DFT results

formula & space group & case & functional & remark & result \\
\hline
gaseous PbF2 & - & name: lead difluoride & binary-encounter-Bethe (BEB) theory on Hartree-Fock orbitals with an ωB97M-V threshold & not checked against measurements; too low, as an outer core shell is left out & total electron-impact ionization cross section at 12 eV 0.0260 Å²; total electron-impact ionization cross section at 15 eV 0.262 Å²; total electron-impact ionization cross section at 20 eV 1.24 Å²; total electron-impact ionization cross section at 30 eV 2.94 Å²; total electron-impact ionization cross section at 50 eV 4.53 Å²; total electron-impact ionization cross section at 70 eV 5.11 Å² \\
gaseous TaF3Cl & - & name: chlorotrifluorotantalum & binary-encounter-Bethe (BEB) theory on Hartree-Fock orbitals with an ωB97M-V threshold & not checked against measurements; Hartree-Fock's electronic state may differ from DFT's & total electron-impact ionization cross section at 70 eV 8.75 Å²; total electron-impact ionization cross section at 100 eV 9.08 Å²; total electron-impact ionization cross section at 200 eV 7.95 Å²; total electron-impact ionization cross section at 500 eV 5.08 Å²; total electron-impact ionization cross section at 1000 eV 3.19 Å² \\
amorphous indium gallium oxide (3:1 In:Ga) with one O replaced by N & - & on a fourfold-coordinated O site with Ga (1.84, 1.98 Å) and In (2.24, 2.43 Å) neighbors in the defect-free host & HSE06 & a learned potential made the glass; not checked against measurements, and a related check on crystals missed; one site in one model & reaction energy of filling the O vacancy (negative if favourable) (from ½N2, charge 0 when empty and -1 when filled, Fermi level at the conduction band minimum) 0.34 eV; reaction energy of filling the O vacancy (negative if favourable) (from ½N2, charge +2 when empty and -1 when filled, Fermi level at the conduction band minimum) 1.35 eV \\
the reaction Rh(C2H5)* → Rh* + C2H5* on Al/Rh-terminated RhAl(110) & - & - & harmonic transition-state theory on rev-vdW-DF2 & this method missed its lab check on barriers & log10 of the forward rate constant in s⁻¹ (200 °C) 4.3; log10 of the forward rate constant in s⁻¹ (300 °C) 5.8; log10 of the forward rate constant in s⁻¹ (400 °C) 6.9; log10 of the backward rate constant in s⁻¹ (300 °C, per site at unit coverages) 9.7 \\
gaseous AlH2(OSiH3) & - & name: dihydrido(siloxo)aluminium & binary-encounter-Bethe (BEB) theory on Hartree-Fock orbitals with an ωB97M-V threshold & not checked against measurements & electron-impact ionization rate coefficient (Maxwellian electrons, kT = 2 eV) 1.7e-16 m³/s; electron-impact ionization rate coefficient (Maxwellian electrons, kT = 3 eV) 1.6e-15 m³/s; electron-impact ionization rate coefficient (Maxwellian electrons, kT = 5 eV) 1.2e-14 m³/s; electron-impact ionization rate coefficient (Maxwellian electrons, kT = 10 eV) 6.3e-14 m³/s \\
hydroxylated ($\bar{1}$11) surface of monoclinic HfO$_2$ with 2.3 terminal and 2.3 bridging OH groups per nm² & - & Cl atom (in Cl5Si2; bonded to Si; one of 3 alike) of the adsorbed product of the step O-H* + Si2Cl6 → O-Si(SiCl3)Cl2* + HCl (SiCl3 = trichlorosilyl), adsorbate coverage of 0.76 per nm² & r²SCAN ΔSCF on r²SCAN+rVV10 geometries & not checked against measurements; the product may have lower forms & core-level Cl 2p3/2 binding-energy shift (relative to Cl bonded to Si in gaseous Si2Cl6) -2.12 eV; initial-state part of the Cl 2p3/2 shift (relative to Cl bonded to Si in gaseous Si2Cl6) -1.29 eV; final-state (screening) part of the Cl 2p3/2 shift (relative to Cl bonded to Si in gaseous Si2Cl6) -0.83 eV \\
clean W(110) surface & - & C atom (in C8H23N4Ti; bonded to 2 H and N, and to 3 W of the surface; one of 2 alike) of reacted Ti(NMe2)4 (split into C8H23N4Ti (on W) and H (on W)), adsorbate coverage of 0.88 per nm² & r²SCAN ΔSCF on r²SCAN+rVV10 geometries & not checked against measurements; other products may be lower & core-level C 1s binding-energy shift (relative to C bonded to 3 H and N in gaseous Ti(NMe2)4, after adding the adsorbate-free surface's work function) -0.39 eV; initial-state part of the C 1s shift (relative to C bonded to 3 H and N in gaseous Ti(NMe2)4, after adding the adsorbate-free surface's work function) 2.90 eV; final-state (screening) part of the C 1s shift (relative to C bonded to 3 H and N in gaseous Ti(NMe2)4, after adding the adsorbate-free surface's work function) -3.29 eV \\
α-Al$_2$O$_3$ & R$\bar{3}$c, No. 167 & gallium replacing aluminum, M$_{tot}$ = 1 μ_B at q = -1, M$_{tot}$ = 0 μ_B at q = -2 & DD-r²SCAN & one charge is never the lowest (negative U); such values missed their lab check & vertical photoionization energy (electron release from charge -2) 3.53 eV; vertical emission energy if radiative (hole capture at charge -2) 6.62 eV \\
amorphous InGaZnO4 of low density (4.75 g/cm³) & - & Ga atom (neighbours O at 1.82, 1.83, 1.85 and 1.88 Å; nearest metal Ga at 2.85 Å; 4.77 Å from the defect) at an O vacancy holding one H (charge 0; as H on metal; the missing O was bonded to 2 In and 1 Ga; nearest metals Ga at 1.7 Å, In at 2.7 Å, Zn at 3.3 Å, Ga at 3.3 Å and In at 3.4 Å) & LAK on r²SCAN geometries & a learned potential made the glass & net s spin on the atom (in its PAW sphere) 0.002 electrons; net p spin on the atom (in its PAW sphere) 0.002 electrons; net d spin on the atom (in its PAW sphere) 0.001 electrons \\
the reaction Ti(C6H6)2* → Ti(cyclo[CCHCHCHCHCH])(C6H6)* + H* on Al-terminated γ-TiAl(110) & - & - & harmonic transition-state theory on optB88-vdW//rev-vdW-DF2 & the same calculation in rev-vdW-DF2 missed its lab check on barriers; the barrier may be too low, as DFT didn't follow the whole path & log10 of the forward rate constant in s⁻¹ (200 °C) 5.7; log10 of the forward rate constant in s⁻¹ (300 °C) 6.8; log10 of the forward rate constant in s⁻¹ (400 °C) 7.6; log10 of the backward rate constant in s⁻¹ (300 °C, per site at unit coverages) -3.1; log10 of the reaction probability per collision from the gas (300 °C) -3.0 \\
orthorhombic TiSi$_2$ & Fddd, No. 70 & self-supporting film (orientation (001), thickness 0.43 nm), cell axes a, b, c in order of increasing length, number of atomic layers: 2 & r2SCAN & - & density of states at the Fermi level 0.870 states/(eV atom) \\
beryllium-doped HfO$_2$ in the polar Pca2_1 phase, Be on 3.12% of cation sites with compensating V_O on 1.56% of O sites & - & unstressed, a single quasi-random Hf$_{31}$BeO$_{63}$ supercell, uniform P reversal in which polar and spacer layers trade places & PBEsol & not checked against measurements; another path to the same state is lower & switching barrier 82.0 meV per formula unit \\
h-BN-like GaN with 50% Sc substitution on the cation sublattice, layers constrained to be planar & - & in-plane lattice fixed to that of wurtzite (0001) at -2% biaxial strain, one Ga$_{24}$Sc$_{24}$N$_{48}$ special quasirandom structure & r²SCAN+rVV10 & not checked against measurements & energy relative to the wurtzite film 292.8 meV per formula unit \\
self-trapped holes (a peroxide at charge +2) in amorphous In-Ga-Zn oxide (In:Ga:Zn = 2:1:2) & - & on atoms within a few Å of an O site at the top of the valence band, originally bonded to Zn at 1.91 Å, Zn at 1.95 Å, In at 2.04 Å, Zn at 2.22 Å, Fermi level at the conduction band minimum, against the perfect film & HSE06 & a learned potential made the glass; not checked against measurements, and a related check on crystals missed; one site in one model & formation energy (charge +2) 3.49 eV \\
clean anatase TiO$_2$(101) with adsorbed CH$_3$ & - & adsorbed as the whole molecule, 0.86 per square nanometre & r²SCAN+rVV10 & a self-trapped state could be lower; the gap nearly closes, so it's sensitive to the cell and method & net Bader charge on the adsorbate 0.62 e; vacuum level shift on adsorption -0.75 eV; magnitude of the adsorbate's Hirshfeld spin moment 0.00 μB \\
mono-F-terminated Si(111), one F per top-layer Si & - & etch step (*Si)SiF3 + HF(g) → *SiH + SiF4(g) (HF breaking the last Si-Si back bond; once the site has reacted with 2 F2), A = 1.15 nm² per surface cell & ωB97M-V//r²SCAN+rVV10 & r2SCAN+rVV10 missed its lab check on barriers; a lower path may exist; an adsorbed atom starts beneath the surface & activation barrier (from the adsorbed state) 1.79 eV; transition-state energy (relative to the separated reactants) 1.52 eV; reverse barrier (from the adsorbed products) 3.77 eV; overall barrier (largest rise from any state to a later one, desorption included) 1.79 eV \\
clean Cu(111) surface & - & tetrakis(dimethylamido)zirconium adsorbed on a full inhibitor layer of acetic acid (bound by AcOH → C2H3O2* + ½ H2; 6.7 per nm²), less one molecule per cell,, 1.48 nm² surface unit cell, gas-phase pressure of 10 Pa & transition-state theory on r²SCAN+rVV10 & not checked against measurements; with estimated vibrations & log10 of the equilibrium fractional coverage by the intact molecule, ignoring reactions (250 °C) -7.2 \\
wurtzite AlN alloyed with Dy at 25% of the cation sites & - & stress-free, Al$_{36}$Dy$_{12}$N$_{48}$ SQS supercell, one configuration, monodomain & HSE06 & the same calculation in r2SCAN+rVV10 missed its lab check & piezoelectric constant d33 11.3 pm/V; piezoelectric constant d31 -4.9 pm/V; piezoelectric constant d15 -4.5 pm/V; piezoelectric constant d33,f of a clamped film (along c) 6.89 pm/V \\
F-covered GaN(10$\bar{1}$0) at a coverage of 2.0 F atoms/nm², starting from the clean surface & - & A = 0.99 nm² per surface cell & HSE06//r²SCAN+rVV10 & - & highest occupied level of the slab's upper half (relative to vacuum) -7.54 eV; lowest unoccupied level of the slab's upper half (relative to vacuum) -5.62 eV \\
amorphous In-Ga-Zn oxide (In:Ga:Zn = 10:1:1) & - & O atom (bonded to 2 In, 1 Ga and 1 Zn; to 2 In and 1 Ga without the defect; 3.60 Å from the defect) at interstitial H (charge +1; as a hydroxyl; nearest metals Zn at 2.4 Å, In at 2.6 Å, Ga at 2.6 Å, In at 2.7 Å and In at 2.8 Å) & LAK on r²SCAN geometries & such values missed their lab check; a learned potential made the glass; the sign means little, as η is near 1 & quadrupole coupling C_Q of ¹⁷O -3.35 MHz \\
the gas-phase reaction Ga(NMe2) → Ga + NMe2 & - & - & PBE0-D3(BJ) & not checked against measurements & bond dissociation enthalpy at 298 K 292.7 kJ/mol; reaction entropy at 298 K and 1 bar 132 J/(mol K) \\
amorphous In-Zn oxide (In:Zn = 1:5) & - & Zn atom (with a share of the trapped electrons; neighbours O at 1.95 and 2.03 Å; H at 1.78 Å; nearest metal Zn at 2.42 Å; 1.78 Å from the defect) at an O vacancy holding one H (charge -1; as H on metal; the missing O was bonded to 4 Zn; nearest metals Zn at 1.8 Å, Zn at 1.9 Å, Zn at 2.2 Å, Zn at 2.8 Å and Zn at 3.4 Å) & r²SCAN ΔSCF & not checked against measurements; a learned potential made the glass; it may ionize in a larger cell; metals trap two of the electrons, and in HSE06 such forms are almost never as stable as charge +1; without the cell's charged background, about 0.2 eV higher per unit of positive charge & core-level Zn 2p binding-energy shift (relative to its element's mean in the defect-free film) 0.61 eV \\
gaseous Cu(hfac)2(NHMe2) & - & hfac: hexafluoroacetylacetonato & PBE0-D3(BJ) & - & shortest Cu-O distance (centre to ligand) 1.940 Å; longest Cu-O distance (centre to ligand) 2.187 Å; Cu-N distance (centre to ligand) 2.018 Å; intrinsic atomic orbital charge on the central Cu 1.29 e; Bader charge on the central Cu 1.26 e \\
a (100) superlattice of rutile TiO2 and SnO2 & - & 1 and 3 cation planes in turn, stress-free & r²SCAN+rVV10 & not checked against measurements & energy relative to 0.25 rutile TiO2 + 0.75 rutile SnO2 42.6 meV per formula unit \\